{"formula": "chalcopyrite ZnSiAs2", "sg": "I-42d", "xc": "HSE06", "theoretical lowest direct bandgap [eV]": 1.77, "expt.": "smallest direct gap 2.13 eV (chalcopyrite, 300 K, A transition, pseudodirect material)"}
{"formula": "K2SnO2", "sg": "P212121", "xc": "HSE06", "theoretical lowest direct bandgap [eV]": 3.18}